Calculations on a slab cut parallel to the (010) plane of rhodium silicide (about 9 Å thick, with Ir for the outermost Rh) with PBE yield a N(E) within ~0.2 eV of E_F of 0.293 states/eV per atom. Calculations on a (110) film of PdSn4 (about 8 Å thick, with Pb for the outermost Sn) with PBEsol yield a computed VBM–CBM gap of 0.00 eV. Calculations on the (10-10) surface plane of hexagonal SnPt2Li in P63/mmc (7.8 Å film) with PBE (remark: doubtful) yield a N(E) within ~0.2 eV of E_F of 0.428 states/eV per atom. With PBEsol, we obtain for a neutral Li interstitial in 2H-SiC in P63mc (under -0.75% of biaxial strain in the (0001) plane, 48-atom cell, Si-rich) (remark: doubtful: it includes the strain energy of another functional's geometry) a defect formation enthalpy ΔH_f of 3.09 eV. Experimentally, InN (P63mc) has a band gap of 0.7 eV (approximate). Calculations on indium(III) nitride with HSEsol yield a computed min. direct gap of 0.631 eV. Calculations on B11 AgTi with LDA (remark: doubtful) yield a mean Fermi speed of 2.518 10⁵ m/s. Calculations on a vanadium atom occupying a germanium lattice site in monoclinic TiSrGeO5 in P21/c (1 in 4) with revPBE yield a total magnetic moment per cell of 1 μ_B and a largest atomic spin magnetic moment of 0.581 μ_B. In experiments on CdO (Fm-3m), the optical gap is 2.3 eV (undoped). Calculations on the (10-10) surface plane of wurtzite cadmium(II) oxide in P63mc (9.4 Å film) with r²SCAN yield a computed VBM–CBM gap of 0.62 eV. Calculations on the (11-20) surface of CoNiSi4 in R-3m (3.8 Å film) with PBE yield an average nearest-neighbor distance of 2.299 Å, a geometric slab thickness excluding atomic radii of 2.102 Å and a minimum atomic pair distance r_min of 2.285 Å. Calculations on LiBiCl4 in C2/m with PBE+D3(BJ) yield an average interlayer spacing of 5.857 Å. Calculations on Bi2ScSbS3Te3 in Cm with PBE+D3(BJ) yield a formation energy per atom of -0.60 eV atom⁻¹. Calculations on the (110) surface of GeSiO4 in C2221 (5.1 Å film) with PW91 yield an IP of 8.48 eV. With HSE06, we obtain for a neutral S vacancy (site 1 of 5) in a sheet of Sc4SeS5 (30-atom cell) (remark: doubtful) an IP of 5.23 eV. With PBEsol, we obtain for the (11-20) surface plane of rhombohedral NiMnTe2 in R-3m (3.8 Å film) (remark: doubtful) a surface formation energy of 0.57 J m⁻². With PBEsol, we obtain for orthorhombic Si2CGe in Pmn21 a volume of 14.8 Å3/atom. With MEAM (force field), we obtain for the (110) surface plane of orthorhombic Pd3Fe in Pmmm (6.7 Å film) a surface formation energy of 1.65 J m⁻². Calculations on hexagonal InI3O9 in P63 with MS2 (remark: doubtful: it includes the strain energy of another functional's geometry) yield a formation energy per atom of -0.73 eV atom⁻¹. Calculations on the (110) surface of anatase IrO2 in I41/amd (4.1 Å film) with LDA (remark: doubtful: it includes the strain energy of another functional's geometry) yield a surface formation energy of 2.28 J m⁻². With SevenNet-0 (machine-learned potential), we obtain for rhombohedral Al2GaScO6 in R3 an elastic stiffness constant C44 of 71.46 GPa, an isotropic Poisson ratio (VRH) of 0.273, a longitudinal sound velocity v_l (polycrystalline) of 8.094 km/s, a polycrystalline transverse sound velocity of 4.523 km/s and a θ_D from the mean sound velocity of 694.3 K. When bulk CuCl (sphalerite, F-43m) is measured, the band gap is 3.4 eV (4.2 K, direct). With PBE+D3, we obtain for the (110) surface plane of gamma-cuprous chloride (16.8 Å film) (remark: doubtful: the cells may differ in a second way, such as a distortion that only some of them made, so their differences needn't come from the stated change) a computed min. direct gap of 1.434 eV. With MACE-MPA-0 (machine-learned potential), we obtain for a sheet of alpha-SnO in P4/nmm (1 layer) (remark: doubtful: it includes the strain energy of another functional's geometry) a formation energy per atom of -1.35 eV atom⁻¹. Calculations on a 2D sheet of trigonal CaH2O2 in P-3m1 (1 layer) with PBE+D3(BJ) yield a formation energy per atom of -1.89 eV atom⁻¹. Calculations on a 2D sheet of monoclinic Mo3WS8 in Cm (2 layers) with r2SCAN+D3(BJ) (remark: doubtful) yield an IP of 5.57 eV. Calculations on the (010) surface of LiC in Immm (12.0 Å film) with PBEsol yield an IP of 6.21 eV.